Ge<sub>7</sub>Si (Cm, monoclinic), +0.75% [100] uniaxial strain / GFN1-xTB (tight binding) / strain energy E<sub>s</sub>: 0.416 meV per atom / uniaxial stress σ (positive in tension): 0.738 GPa
Co6SiSb (P4/mmm), -1.5% uniaxial strain along [001] / GGA-PBEsol / strain energy E<sub>s</sub>: 1.552 meV per atom / uniaxial stress σ (positive in tension): -2.478 GPa
CdHg2S2Se (R3m), -2.25% biaxial strain in the (0001) plane / GAM / strain energy E<sub>s</sub>: 8.039 meV per atom / average in-plane normal stress (+ tensile, − compressive): -1.807 GPa
ZrRuCo<sub>4</sub> (F-43m, cubic), biaxial ε<sub>∥</sub> = -2%, (001) plane / SevenNet-0 (machine-learned potential) / strain energy E<sub>s</sub>: 6.992 meV per atom / average in-plane normal stress (+ tensile, − compressive): -4.486 GPa
beta-PbO2 (P42/mnm), +1.5% shear strain between [001] and [110] / GGA-PBEsol / strain energy E<sub>s</sub>: 0.440 meV per atom / shearing stress: 0.654 GPa
Ni<sub>5</sub>In<sub>3</sub> (Cmmm, orthorhombic), biaxial ε<sub>∥</sub> = +1.6%, (010) plane / SevenNet-l3i5 (machine-learned potential) / strain energy E<sub>s</sub>: 3.053 meV per atom / average in-plane normal stress (+ tensile, − compressive): 2.065 GPa
HfZrSe<sub>10</sub> (Amm2, orthorhombic), biaxial ε<sub>∥</sub> = -2.4%, (001) plane / optPBE-vdW / strain energy E<sub>s</sub>: 11.92 meV per atom / average in-plane normal stress (+ tensile, − compressive): -2.981 GPa
WTiSn<sub>2</sub>Se<sub>8</sub> (C2/m, monoclinic), (001) biaxial strain, ε<sub>∥</sub> = +1%, ε<sub>⊥</sub> = 0 / MACE-MPA-0 (machine-learned potential) / strain energy E<sub>s</sub>: 0.969 meV per atom / average in-plane normal stress (+ tensile, − compressive): 0.583 GPa